Computed values

## D022-ordered CrNi3
r2SCAN results
mean Bader basin volume (Cr): 9.6 Å³
mean Bader basin volume (Ni): 11.4 Å³

## N2Re in P2_1/c, #14
HSE06 results
computed least direct gap: 0.77 eV
computed band gap with spin-orbit coupling: 0.19 eV
computed least direct gap with spin-orbit coupling: 0.75 eV

## Ga12HfY3 in P4/mmm, #123
r2SCAN results
states at the Fermi level: 0.36 per eV per atom

## SOF2 in P21/c
r²SCAN+rVV10 results
electron density of states mass: 13 m_e
effective density of conduction states at 300 K: 1.2e+21 per cm³
distance to the next conduction band: 0.00 eV
hole mass: 8.1 m_e
hole density of states mass: 6.3 m_e
effective density of valence states at 300 K: 4e+20 per cm³

## AlPt5Zr in P4/mmm, #123
r2SCAN results
colour CIELAB (L*): 82
colour CIELAB (a*): 2
colour CIELAB (b*): -3
colour CIELAB (C*): 3

## Ag2FePt5 in I4/mmm, #139
r2SCAN results
absorption of a small sphere in water (400 to 700 nm): 12 μm²/μm³
absorption of a small sphere in water (700 to 1350 nm): 3.1 μm²/μm³

## Mo2Ti in Fmmm, #69
r2SCAN results
permittivity at 633 nm (ε1): -4.1
permittivity at 633 nm (ε2): 28

## Al2La2Y in P4/mbm, #127
r2SCAN results
field gradient Vzz (La): 11.5 ×10²¹ V/m²
field gradient's asymmetry (La): 0.08
quadrupole coupling size (La): 57.1 MHz
highest NQR line (La): 12.2 MHz
field gradient Vzz (Y): 7.11 ×10²¹ V/m²
field gradient's asymmetry (Y): 0.00

## Mg2Sb2Zn in Ibam, #72
r2SCAN results
energy of formation: -0.30 eV per atom

## Ga2NiPd in P2_1, #4
r2SCAN results
elastic constant (C11): 241 GPa
elastic constant (C12): 112 GPa
elastic constant (C13): 112 GPa
elastic constant (C22): 250 GPa
elastic constant (C23): 112 GPa
elastic constant (C33): 233 GPa

## Ag3S2Se2Ta in Cmm2, #35
r²SCAN+rVV10 results
gap slope with pressure: 35.6 meV/GPa
computed gap slope with log volume: -0.89 eV
computed least direct gap slope with log volume: 1.03 eV
hydrostatic bulk modulus: 25.0 GPa

## Mg6Ag5In in Immm
r2SCAN results
resistivity times mean free path along worst axis: 13.8 ×10⁻¹⁶ Ω m²